Simulation summary

Within r2SCAN+rVV10, CsYMgSe3 (Cmcm) is found to have a formation energy of -1.84 eV per atom.